Calculated properties

Crystal & Symmetry & Case & Functional & Remark & Result \\
\hline
amorphous SnO2 & - & reaction Sn-O + NH3 → Sn-NH2 + H-O of one molecule with one Sn-O bond, at one 2.12 Å bond picked as typical, with the attacked Sn bonded to 6 O, and the leaving O to 4 Sn at angles of 95°, 100° and 117° to the bond & transition-state theory on r2SCAN+rVV10 & not checked against measurements; a learned potential made the glass; other bonds change too; the search is unsure in glasses with a metal; no tunnelling or back reaction & log10 of the number of reactions per bond per second at 400 °C when equilibrated with the gas at 1 bar -16.0; log10 of the number of reactions per bond per second at 900 °C when equilibrated with the gas at 1 bar -7.4 \\
polar orthorhombic (Pca21) ZrO2 with Ce on 12.5% of the cation sites & - & (111) film at -2% biaxial strain, one quasi-random Zr28Ce4O64 cell, uniform polarization reversal through the tetragonal structure & LDA & the same calculation in r2SCAN+rVV10 missed its lab check; real films switch at far lower fields & intrinsic coercive field for forward switching, from the steepest slope of the energy path 11.2 MV/cm; intrinsic switching field from the maximum slope of the energy path, backward 8.6 MV/cm \\
rhombohedral Bi2Se3 & R-3m & interstitial O & r2SCAN+rVV10 & - & oxygen Bader net charge at a total defect charge of 0 -1.14 e; oxygen Bader net charge at a total defect charge of -2 -1.19 e \\
diffusion of the pair of substitutional Cl and a vacancy on Ru sites along the Σ5 (210)[001] symmetric tilt grain boundary in CsCl-type RuAl & - & - & r2SCAN & not checked against measurements & defect formation energy at the boundary minus that of the same defect in bulk RuAl -1.76 eV \\
MeOH adsorbed on fluorinated monoclinic ZrO2(001), with 7.5 bridging F per nm² & - & non-dissociative adsorption, θ = 0.93 nm⁻² & r2SCAN+rVV10 & - & adsorbate net charge from Bader analysis 0.06 e; vacuum level shift ΔE$_{vac}$ due to adsorption -0.59 eV \\
ordered Hf$_{0.5}$Zr$_{0.5}$O$_{2}$ & Pc & Ga dopant on a Hf site complexed with a Ta dopant on a Hf site (Ga$_{\mathrm{Hf}}$–Ta$_{\mathrm{Hf}}$), ordered alloy, lowest-energy configuration for each charge state & HSE06 & the supercell may bias an open shell's anisotropy; not checked against measurements & ΔE^f (q = -1, E$_{F}$ = E$_{v}$, hydrostatic, ΔV/V$_{0}$ = -1.5%) -39 meV; ΔE^f (q = -1, E$_{F}$ = E$_{v}$, hydrostatic, ΔV/V$_{0}$ = +1.5%) 29 meV; formation enthalpy change of the defect in charge state -1 with -2% equibiaxial strain in the (001) plane, Fermi energy at the valence-band edge -150 meV; ΔE$_{f}$ (q = -1, E$_{F}$ = E$_{VBM}$) at -1% strain under uniaxial stress along [100] -18 meV; ΔE$_{f}$ (q = -1, E$_{F}$ = E$_{VBM}$) at +1% strain under uniaxial stress along [100] 1 meV \\
cubic Ag & Fm$\bar{3}$m & 1/2⟨110⟩ edge dislocation with an B interstitial, dislocation with b = 1/2⟨110⟩ lying along ⟨112⟩ in the (111) slip plane, defect–image distance 9.9 Å along the line & PBEsol & - & d$_{NN}$(B) at the dislocation core 2.14 Å; Löwdin charge on B at the dislocation core -1.26 e; distance from the dislocation core center to the most stable site 6.6 Å; Voronoi excess volume of its most favourable core site before segregation 4.2 % \\
GaN & - & Ag dopant on a Ga site (Ag$_{\mathrm{Ga}}$), charge +1, spin 3/2, about C3v symmetry, nucleus: Ga with 4 N at 1.94 to 1.95 Å, 5.52 Å from the atom with the most spin, mean of 3 alike & DD-PBE0 on HSE06 geometries & the isotropic part lacks core polarization & gallium-69 contact hyperfine constant -3.14 MHz; anisotropic part (A∥ − a$_{iso}$)/2 of the ⁶⁹Ga hyperfine interaction 0.15 MHz \\
romarchite (SnO) & - & Y dopant on a Sn site complexed with the H interstitial (Y$_{\mathrm{Sn}}$–H$_{\mathrm{i}}$), charge 0, atom: Y with 1 H at 2.06 Å and 4 O at 2.22 to 2.23 Å, part of the defect & r2SCAN & - & Y Bader charge q (ground state) 2.10 e \\
amorphous In-Ga-Zn oxide (In:Ga:Zn = 3:2:1) & - & O atom (bonded to 1 Ga and 3 Zn; 3.35 Å from the defect) at an O vacancy (charge +2; the missing O was bonded to 1 In and 2 Ga; nearest metals Ga at 1.7 Å, In at 2.4 Å, Ga at 2.9 Å, Ga at 3.0 Å and In at 3.4 Å) & LAK on r2SCAN geometries & such values missed their lab check; a learned potential made the glass; includes a lasting rearrangement of the glass & ¹⁷O quadrupolar coupling constant C_Q 3.64 MHz \\
a 4-layer stack of BN in Ab Ca Ab Ba stacking & - & sites lettered from the bottom, anions in capitals & optB86b-vdW & not checked against measurements; this method probably binds layers somewhat too strongly & interlayer binding energy E$_{b}$ per interface 25.28 meV Å⁻² \\
α-cristobalite SiO2(101) with 4.9 single silanols per nm² & - & band of the O-H stretch of hydrogen-bonded OH bonded to Si (the higher in wavenumber of 2 such; one mode per cell) at the reacting site before the step Sn-O-H* + HfCl4 → Sn-O-HfCl3* + HCl (earlier: SnCl4 binds at O-H and loses Cl as HCl, then H2O replaces the grafted group's Cl with OH, releasing HCl (three times)), 1.6 nm² cell & rev-vdW-DF2 & such values missed their lab check in r2SCAN+rVV10 & ω$_{harm}$ 3297 cm-1 \\
an SnS-type monolayer of Ge2STe (Ge and S above, Ge and Te below) & - & uniform polarization reversal at fixed lattice, s is the path length over all atoms & r2SCAN+rVV10 & not checked against measurements; the gap closes away from the polar form, so it's sensitive to the k-mesh & relative energy at path length s = 5.11 Å (initial state taken as zero) 0.2 meV per 4-atom cell \\
clean TiN(100) & - & N atom (in C4H10N; bonded to 2 C, and to Ti of the surface) of the adsorbed product of the step SiH2(NEt2)2 → SiH2(NEt2)* + NEt2*, surface coverage 0.86 nm⁻² & RPBE ΔSCF on r2SCAN+rVV10 geometries & its lab check passed, but had no case like this; the program warned about the relaxation's electronic state; the product may have lower forms; the hole is probably overscreened in this small cell & N 1s core-level binding energy relative to E$_{F}$ (calibrated against one experimental peak) 397.80 eV; N 1s core-level shift with respect to the substrate line 0.58 eV \\
Ir(CH$_{2}$CHCH) on Si-terminated IrSi(011) (cell axes b < a < c) pre-covered with 2.5 Cl/nm² & - & surface cell area 1.57 nm² & rev-vdW-DF2 & - & minimum adsorbate–surface Ir–Si distance 2.29 Å; shortest iridium-iridium bond from adsorbate to surface 2.65 Å; minimum adsorbate–surface C–Si distance 1.88 Å; minimum adsorbate–surface C–Ir distance 2.17 Å; longest C-H bond length in the adsorbate 1.10 Å; longest Ir-C bond length in the adsorbate 2.41 Å \\
DMATMS/Ru(10$\bar{1}$0) adsorption system with a bare substrate surface & - & non-dissociative adsorption, θ = 1.09 nm⁻² & r2SCAN+rVV10 & this method missed its lab check; at best metastable, as a reacted form is lower in r2SCAN+rVV10 & electronic adsorption energy ΔE$_{ads}$, exothermic negative -1.95 eV \\
chlorinated rutile TiO2(110), with 2.6 terminal Cl and 2.6 bridging Cl per nm² & - & recoil ejection of TiCl from the surface, surface-normal impulse toward the vacuum on all of TiCl, linked to the slab by 5 Ti–O bonds, its Ti located 2.21 Å below the uppermost atom, 1.15 nm² cell at 0 K & r2SCAN & - & ⟨d(Ti-O)⟩ to the surface before the kick 2.03 Å; r(Ti–Cl) within the group, before the kick 2.21 Å; sum of Bader charges over the group's atoms prior to recoil 1.73 e; atoms-in-molecules (AIM) charge on the kicked Ti before the impulse 2.22 e; mean Bader charge on the bonded O neighbors before the kick -1.15 e \\
Si(111), with one OH on each top Si atom & - & reaction O-H* + AlMe3 → O-AlMe2* + CH4 (first ligand exchange), 1.15 nm² cell & HSE06-D3(BJ)//r2SCAN+rVV10 with a ωB97M-V cluster correction & r2SCAN+rVV10 missed its lab check on barriers & activation energy E$_{a}$ measured from the adsorbed state 0.61 eV; transition state energy E$_{TS}$ referenced to the non-interacting reactants -0.55 eV; E(TS) − E(adsorbed products) 1.65 eV \\
gas-phase dissociative electron attachment e⁻ + MnCp(C2H4)(CO)2 → MnCp(CO)2⁻ + C2H4 & - & - & B2GP-PLYP-D3(BJ)//ωB97X-D3(BJ) & not checked against measurements; the double hybrid and the other functionals disagree; spin-contaminated & thermochemical reaction threshold ΔE(0 K) 1.35 eV \\
B(OH)$_{2}$-OSi(OH)$_{3}$ + H$_{3}$O⁺ acid hydrolysis reaction in water (B-O cleavage, borosilicate glass cluster model) & - & 4 extra explicit H2O, [etchant] = 1 M, associative pathway & ωB97M-V/C-PCM//B3LYP-D4 & this method missed its lab check; probably too high, as the hydronium must stay beside the bond & Gibbs energy change ΔG for forming the prereaction complex from the separated reactants at 25 °C 33.0 kJ mol⁻¹; Gibbs free energy of the first transition state (B-O bond formation) relative to the separated reactants at 25 °C 56.6 kJ mol⁻¹; G(first intermediate, adduct) − G(separated reactants) at 25 °C 54.6 kJ mol⁻¹; Gibbs free energy of the second intermediate (adduct) relative to the separated reactants at 25 °C 65.8 kJ mol⁻¹; ΔG(TS3, B–O cleavage + H transfer) vs. separated reactants at 25 °C 71.4 kJ mol⁻¹; ΔG$_{PC}$ relative to isolated reactants (T = 25 °C) 36.2 kJ mol⁻¹ \\
a single Al adatom at a close-packed step of Au(100) & - & - & RPBE & a lower site may have been missed & E(step foot) − E(terrace) -0.038 eV \\
alpha-Al$_{2}$O$_{3}$ & R$\bar{3}$c & Si dopant on an Al site complexed with the H interstitial (Si$_{\mathrm{Al}}$–H$_{\mathrm{i}}$), total spin moment of 1 μB in the +1 charge state and 0 μB in the 0 charge state, with a metastable structure in the 0 charge state & HSE06 & one charge is never the lowest (negative U); such values missed their lab check & free-to-bound emission linewidth at 0 K (electron capture in charge state +1) 0.84 eV; spectral width of the emission at T = 0 K (h⁺ capture, initial q = 0) 0.88 eV \\
orthorhombic Hf$_{0.5}$Zr$_{0.5}$O$_{2}$ sandwiched between W(001) electrodes & - & O atom (bonded to 1 Hf at 1.98 Å and 1 Zr at 1.99 Å with an angle of 153°; 2.8 Å from the defect's centre; 4.2 Å into the orthorhombic Hf0.5Zr0.5O2 from the electrode's outer plane that the polarization points away from) at N on O's site (1.8 Å into the orthorhombic Hf0.5Zr0.5O2 from the electrode's outer plane that the polarization points away from) in a stack & r2SCAN ΔSCF & atoms' shifts narrowly missed their lab check; one small model of the interface; the oxide's binding energies are probably too high & Fermi-level-referenced O 1s binding energy (calibrated with one measured line) 530.17 eV \\
MoP & P-6m2 & V migration by the vacancy mechanism, on Mo's site, paired with a vacancy of Mo & RPBE on r2SCAN geometries & not checked against measurements & solute–vacancy binding energy (positive = attractive) 0.00 eV \\
Ti(CH$_{3}$)$_{2}$F$_{2}$ + Al(CH$_{3}$)$_{3}$ → Ti(CH$_{3}$)$_{3}$F + Al(CH$_{3}$)$_{2}$F (gas-phase ligand exchange) & - & - & PBE0-D3(BJ)//ωB97X-D3(BJ) & not checked against measurements & heat of reaction ΔH at 298 K 23.9 kJ mol⁻¹ \\
a-In–Ga–Zn–O with cation ratio In:Ga:Zn = 5:1:6 & - & O atom (neighbours Zn at 2.00 Å (which has 4 O), In at 2.09 Å (4 O), Zn at 2.11 Å (4 O), In at 2.30 Å (6 O); 2.69 Å from the defect) at an O vacancy (charge +2; the missing O was bonded to 2 In and 2 Zn; nearest metals Zn at 2.1 Å, In at 2.2 Å, In at 2.3 Å, Zn at 2.4 Å and Zn at 3.2 Å), 1 eV broadening, energies calibrated against the measured ZnO peak & LAK with a full core hole on r2SCAN geometries & not checked against measurements; a learned potential made the glass & O K-edge peak absorption cross section (single peak) 1.18 Mb \\
amorphous-phase WO$_{3}$ & - & reaction W-O + HF → W-F + H-O of one molecule with one W-O bond, typical W–O site, d = 1.69 Å, attacked W coordinated by 6 O, leaving O coordinated by 1 W & r2SCAN+rVV10 & barely checked against measurements; a learned potential made the glass; its cells are open ones, with large voids; probably about 0.2 eV too low, to judge by coupled cluster on molecules; the search is unsure in glasses with a metal; the attacked bond doesn't fully break & TS energy (relative to the isolated molecule and bare glass) 0.58 eV; E$_{a}$ (from the molecule's lowest state next to the bond) 1.03 eV \\
As_Si at the coincidence interface of tetragonal MoSi$_{2}$(110) with elemental Ru(0001) & - & area per solute 1.24 nm², surface cell ratio 7:19, relative rotation 4.2°, residual Ru strain 1.6% / 1.3% & r2SCAN & not checked against measurements; an idealized interface, with no sites tried inside the Ru & minimum segregation energy over all sites, relative to a substitutional site in bulk MoSi$_{2}$ (negative if bound) -0.43 eV \\
2D MoS$_{2}$ (one layer) with added O at 5.7 nm⁻² & - & recoil ejection of SO2 from the surface, kick along the outward surface normal applied to SO$_{2}$ as a unit, 2 S-O and 1 S-Mo surface bonds, S 1.18 Å beneath the topmost atom, 1.40 nm² supercell, T = 0 K & r2SCAN+rVV10 on r2SCAN geometries & not checked against measurements & unrelaxed removal energy of neutral SO$_{2}$ (all atoms fixed) 5.41 eV \\
zinc-blende Ge$_{0.5}$Si$_{0.5}$ & - & Nb dopant on a Si site (Nb$_{\mathrm{Si}}$) & DD-RSH-CAM & a charge may not be stable & ZPL (e⁻ capture at q = 0) 0.63 eV \\
wurtzite AlN alloyed with Li and Ti at 2.08% and 4.17% of the cation sites, respectively & - & stress-free, single Al$_{45}$Ti$_{2}$LiN$_{48}$ special quasirandom structure, lowest-barrier path found without constraints for polarization reversal in 48 formula units & LDA & not checked against measurements & polarisation switching barrier 84.4 meV per formula unit \\
cubic TaC & Fm$\bar{3}$m & unsupported 0.89-nm-thick nanosheet with (100) faces, made, 4-monolayer film, J ∥ [001], 300 K & PBEsol + non-self-consistent spin-orbit coupling on rescaled r2SCAN geometries & not checked against measurements & ballistic conductance per unit width 10.4 G₀/nm; ballistic conductance normalised to cross-sectional area 0.906 ×10¹⁵ S/m²; ballistic conductance per unit area relative to bulk 0.956; ratio of electrical conductivity to that of the bulk for a common constant relaxation time 0.783 \\